DFT results

Compound, Space group, Method, Average volume per atom [Å³ per atom]
CsVAs2, Fd-3m, r²SCAN+D3(BJ)-ATM+SOC, 36